| crystal | space group | method | logarithmic volume derivative of the magnetic moment | hydrostatic bulk modulus [GPa] |
|---|---|---|---|---|
| rhombohedral Cr₉Mn₃S₁₆ | R3m | r2SCAN meta-GGA | 0.30 | 89.4 |